DFT results

| Formula | System | Theory | Remark | Number of free holes per dopant |
|---|---|---|---|---|
| InAlP2 (space group P-4m2) in which Be replaces 6.25% of the In atoms (6.8×10²⁰ cm⁻³) | ordered alloy, periodic array of neutral dopants, at the undoped r2SCAN lattice, no spin-orbit coupling | LAK on r²SCAN geometries | not checked against measurements | 1 |